At the DFT (r2SCAN) level, monoclinic Mg2Au3Al2 (space group C2/m, no. 12) shows a colour CIELAB (L*) of 84, a colour CIELAB (a*) of 0.00, a colour CIELAB (b*) of -3 and a colour CIELAB (C*) of 3.

At the DFT (r2SCAN) level, Sc2Rh5InSi2 (space group P4/mbm) shows a colour CIELAB (L*) of 77, a colour CIELAB (a*) of 1, a colour CIELAB (b*) of 8 and a colour CIELAB (C*) of 8.

At the DFT (r2SCAN) level, YNiSiC (space group P4/nmm) shows a colour CIELAB (L*) of 70, a colour CIELAB (a*) of -3, a colour CIELAB (b*) of 2 and a colour CIELAB (C*) of 4.

At the DFT (r2SCAN) level, La2Pt6P3 (space group I41/amd) shows a colour CIELAB (L*) of 72, a colour CIELAB (a*) of 4, a colour CIELAB (b*) of 3 and a colour CIELAB (C*) of 5.

At the DFT (r2SCAN) level, Y4CuPSe2 (space group P2/m) shows a colour CIELAB (L*) of 57, a colour CIELAB (a*) of 3, a colour CIELAB (b*) of -9 and a colour CIELAB (C*) of 9.

At the r²SCAN+rVV10 level, rhombohedral Ba2IrSi (space group R3m, no. 160) shows a colour CIELAB (L*) of 73, a colour CIELAB (a*) of 0.00, a colour CIELAB (b*) of 5 and a colour CIELAB (C*) of 5.

At the DFT (r2SCAN) level, orthorhombic Y2RhCu3 (space group Fmmm, no. 69) shows a colour CIELAB (L*) of 80, a colour CIELAB (a*) of 1, a colour CIELAB (b*) of 1 and a colour CIELAB (C*) of 1.

At the DFT (r2SCAN) level, CaRhZn4 (space group F-43m) shows a colour CIELAB (L*) of 80, a colour CIELAB (a*) of 0.00, a colour CIELAB (b*) of 4 and a colour CIELAB (C*) of 4.

According to DFT (r2SCAN), monoclinic Mg2Sb (space group C2/m, no. 12) has a colour CIELAB (L*) of 73, a colour CIELAB (a*) of 5, a colour CIELAB (b*) of -6 and a colour CIELAB (C*) of 8.

At the DFT (r2SCAN) level, monoclinic Pd3Au2Zn2 (space group C2/m, no. 12) shows a colour CIELAB (L*) of 79, a colour CIELAB (a*) of 0.00, a colour CIELAB (b*) of 2 and a colour CIELAB (C*) of 2.

According to DFT (r2SCAN), tetragonal Y4MgPd5 (space group P4/mmm, no. 123) has a colour CIELAB (L*) of 76, a colour CIELAB (a*) of 3, a colour CIELAB (b*) of 11 and a colour CIELAB (C*) of 12.

According to DFT (r2SCAN), orthorhombic SrCu2GaSi (space group Imm2, no. 44) has a colour CIELAB (L*) of 78, a colour CIELAB (a*) of -4, a colour CIELAB (b*) of 0.00 and a colour CIELAB (C*) of 4.

According to DFT (r2SCAN), tetragonal TiPd4Al5 (space group P4/mmm, no. 123) has a colour CIELAB (L*) of 80, a colour CIELAB (a*) of -3, a colour CIELAB (b*) of 21 and a colour CIELAB (C*) of 21.

According to DFT (r2SCAN), orthorhombic Mg8PdIn2 (space group Immm, no. 71) has a colour CIELAB (L*) of 90, a colour CIELAB (a*) of 0.00, a colour CIELAB (b*) of -1 and a colour CIELAB (C*) of 1.

At the DFT (r2SCAN) level, monoclinic HfZrNiSi2 (space group C2/m, no. 12) shows a colour CIELAB (L*) of 75, a colour CIELAB (a*) of 2, a colour CIELAB (b*) of 5 and a colour CIELAB (C*) of 6.

At the DFT (r2SCAN) level, trigonal Fe2Co (space group P-3m1, no. 164) shows a colour CIELAB (L*) of 79, a colour CIELAB (a*) of 0.00, a colour CIELAB (b*) of 2 and a colour CIELAB (C*) of 2.

According to DFT (r2SCAN), tetragonal WMo2PtN (space group P4/mmm, no. 123) has a colour CIELAB (L*) of 79, a colour CIELAB (a*) of 3, a colour CIELAB (b*) of -8 and a colour CIELAB (C*) of 8.

At the DFT (r2SCAN) level, Hf2TaNbGe2 (space group Immm) shows a colour CIELAB (L*) of 78, a colour CIELAB (a*) of -3, a colour CIELAB (b*) of 2 and a colour CIELAB (C*) of 4.

At the DFT (r2SCAN) level, ZrRu5Ga4 (space group P4/mmm) shows a colour CIELAB (L*) of 72, a colour CIELAB (a*) of -2, a colour CIELAB (b*) of -1 and a colour CIELAB (C*) of 2.

According to r²SCAN+rVV10, In2As (space group P-3m1) has a colour CIELAB (L*) of 84, a colour CIELAB (a*) of 1, a colour CIELAB (b*) of -4 and a colour CIELAB (C*) of 4.

According to DFT (r2SCAN), tetragonal NiPdZn6 (space group P4/mmm, no. 123) has a colour CIELAB (L*) of 78, a colour CIELAB (a*) of -1, a colour CIELAB (b*) of -5 and a colour CIELAB (C*) of 5.

According to DFT (r2SCAN), orthorhombic W2NiIr (space group Pmmm, no. 47) has a colour CIELAB (L*) of 82, a colour CIELAB (a*) of 0.00, a colour CIELAB (b*) of 3 and a colour CIELAB (C*) of 3.

At the r²SCAN+rVV10 level, monoclinic PtBi5 (space group Cm, no. 8) shows a colour CIELAB (L*) of 86, a colour CIELAB (a*) of 0.00, a colour CIELAB (b*) of 2 and a colour CIELAB (C*) of 2.

At the DFT (r2SCAN) level, tetragonal BaPtZnGe2 (space group I-4m2, no. 119) shows a colour CIELAB (L*) of 78, a colour CIELAB (a*) of -2, a colour CIELAB (b*) of 2 and a colour CIELAB (C*) of 3.

According to DFT (r2SCAN), tetragonal Pd12InSb3 (space group P4/mmm, no. 123) has a colour CIELAB (L*) of 85, a colour CIELAB (a*) of -1, a colour CIELAB (b*) of 2 and a colour CIELAB (C*) of 2.

According to DFT (r2SCAN), tetragonal Sr2MgAu4In3 (space group P-4m2, no. 115) has a colour CIELAB (L*) of 86, a colour CIELAB (a*) of 1, a colour CIELAB (b*) of 3 and a colour CIELAB (C*) of 3.

According to DFT (r2SCAN), orthorhombic YPdAu2 (space group Pmmn, no. 59) has a colour CIELAB (L*) of 74, a colour CIELAB (a*) of 1, a colour CIELAB (b*) of 1 and a colour CIELAB (C*) of 2.

According to DFT (r2SCAN), monoclinic Ag2Au8Bi (space group C2/m, no. 12) has a colour CIELAB (L*) of 84, a colour CIELAB (a*) of 4, a colour CIELAB (b*) of 9 and a colour CIELAB (C*) of 10.

At the DFT (r2SCAN) level, rhombohedral Sc3HfZr4N8 (space group R-3m, no. 166) shows a colour CIELAB (L*) of 91, a colour CIELAB (a*) of -15, a colour CIELAB (b*) of 79 and a colour CIELAB (C*) of 80.

At the DFT (r2SCAN) level, Sr3Ni6Si2P4 (space group Immm) shows a colour CIELAB (L*) of 73, a colour CIELAB (a*) of 3, a colour CIELAB (b*) of 15 and a colour CIELAB (C*) of 15.

At the DFT (r2SCAN) level, Y2InGe (space group P21/m) shows a colour CIELAB (L*) of 71, a colour CIELAB (a*) of -1, a colour CIELAB (b*) of -3 and a colour CIELAB (C*) of 3.

At the DFT (r2SCAN) level, tetragonal La2RuIr3P4 (space group P-4m2, no. 115) shows a colour CIELAB (L*) of 72, a colour CIELAB (a*) of -1, a colour CIELAB (b*) of 2 and a colour CIELAB (C*) of 2.